DFT results

According to r2SCAN+rVV10, a free-standing ZrO2 slab (parent phase: polar orthorhombic Pca21, orientation: (111), cation layers: 5) (c as the polar axis, uptake of 1 HF per surface in a 46 Å² cell) (remark: not checked against measurements; it may have no barrier to the lower form; only metastable) has a mean bond length of F bound to 1 cation (at the polarization's positive face) of 2.00 Å, a mean Bader charge of F bound to 1 cation (at the polarization's positive face) of -0.75 e, a mean d(M–O_2c) at the P⁺ surface of 2.02 Å, an average Bader charge of 2-fold coordinated O on the positive polar surface of -1.27 e, a mean d(M–O_3c) at the P⁺ surface of 2.15 Å and an average Bader charge of 3-fold coordinated O on the positive polar surface of -1.33 e.
According to r2SCAN+rVV10, an m-Hf0.5Zr0.5O2 (-101) slab in vacuum (P21/c, 8 cation layers) (alternating Hf/Zr layers, 3 substitution(s) of 2 F for one O per 35 Å² cell on each side) (remark: not checked against measurements) has a mean F–cation distance for F atoms bonded to 1 cation at the surface of 1.89 Å, an average Bader charge q(F) at surface sites with 1 nearest-neighbour cation of -0.67 e, an avg. bond length of surface F (CN = 2) of 2.13 Å, an avg. Bader charge of surface F (CN = 2) of -0.75 e, an avg. bond length of surface O (CN = 3) of 2.07 Å and an avg. Bader charge of surface O (CN = 3) of -1.28 e.
At the r2SCAN+rVV10 level, a free-standing (-111) film of 2 cation layers cut from monoclinic (P21/c) HfO2 (with 4 × (O replaced by 2 F) on each face per 44 Å² cell) (remark: not checked against measurements; it may have no barrier to the lower form; only metastable) shows a mean F–cation distance for F atoms bonded to 1 cation at the surface of 1.89 Å, an average Bader charge q(F) at surface sites with 1 nearest-neighbour cation of -0.65 e, an avg. bond length of surface F (CN = 2) of 2.11 Å, an avg. Bader charge of surface F (CN = 2) of -0.72 e, an avg. bond length of surface F (CN = 3) of 2.19 Å and an avg. Bader charge of surface F (CN = 3) of -0.76 e.